W₃Mo₂Ni [Amm2] by DFT (PBEsol) → enthalpy of formation 0.13 eV per atom
BaSrIr2Rh4In8 [P2/m] by r2SCAN+SOC (remark: doubtful: it includes the strain energy of another functional's geometry) → enthalpy of formation -0.40 eV per atom
MnPd₄Cu₄ [I4/mmm] by DFT (r2SCAN) (remark: doubtful: it includes the strain energy of another functional's geometry) → enthalpy of formation -0.19 eV per atom
Al3InGa4P6Sb2 [Pm] by DFT (PBEsol) → enthalpy of formation -0.31 eV per atom
Fe₄Co₂SnSi [P4̄m2] by PET-OMat-S (machine-learned potential) → enthalpy of formation -0.16 eV per atom
Mg₂CdSc₆In₃ [C2/m] by WC (remark: doubtful: it includes the strain energy of another functional's geometry) → enthalpy of formation -0.35 eV per atom
CaMgLa₄Se₂S₄ [Pm] by PET-OMat-S (machine-learned potential) → enthalpy of formation -1.93 eV per atom
Ba₃Pb₅ [Cmcm] by DFT (PBEsol) → enthalpy of formation -0.56 eV per atom
Ga2STe2 [Imm2] by SG4 (remark: doubtful: it includes the strain energy of another functional's geometry) → enthalpy of formation -0.34 eV per atom
Li₄Al₃GaSe₈ [I4̄m2] by DFT (LDA) (remark: doubtful: it includes the strain energy of another functional's geometry) → enthalpy of formation -1.01 eV per atom
TiBrCl [Cm] by r2SCAN+D3(BJ) → enthalpy of formation -1.64 eV per atom
Co₂AgNi₆Cu₆ [Fmm2] by MACE-MPA-0 (machine-learned potential) → enthalpy of formation 0.08 eV per atom
LaNiSiN [P4/nmm] by BEEF-vdW (remark: doubtful: it includes the strain energy of another functional's geometry) → enthalpy of formation -1.07 eV per atom
Mn₄GaAl₅ [C2/m] by BLYP (remark: doubtful: it includes the strain energy of another functional's geometry) → enthalpy of formation -0.24 eV per atom
Sc₃Pd₂AlGa₃ [P6̄] by DFT (PBEsol) → enthalpy of formation -0.78 eV per atom
BaMg₂AuAg [I4mm] by hybrid DFT (HSE06) (remark: doubtful: it includes the strain energy of another functional's geometry) → enthalpy of formation -0.40 eV per atom
VFePtPd [I4̄m2] by DFT (PBEsol) (remark: doubtful) → enthalpy of formation -0.28 eV per atom
TiO₂ [P6₃/mmc] by SevenNet-l3i5+D3(BJ) (machine-learned potential) → enthalpy of formation -2.91 eV per atom; vs measured: TiO2 (tetragonal (γ)): formation enthalpy -944 kJ/mol (298 K)
Ba3Ca3As2P4 [P-62m] by PET-OMat-S+D3(BJ) (machine-learned potential) → enthalpy of formation -1.06 eV per atom
Sc₈Co₆GaGe [I4/mmm] by MACE-MPA-0 (machine-learned potential) → enthalpy of formation -0.43 eV per atom
Sc₆As₄SeS [C2] by PET-OMat-S (machine-learned potential) → enthalpy of formation -1.53 eV per atom
Ti₆Ni₃AgAl₂ [I4mm] by MACE-MPA-0 (machine-learned potential) → enthalpy of formation -0.27 eV per atom
Hf₂Ta₂NbC₅ [I4/mmm] by DFT (PBEsol) → enthalpy of formation -0.81 eV per atom
HfTaCrN₃ [C2/m] by DFT (PBEsol) → enthalpy of formation -1.16 eV per atom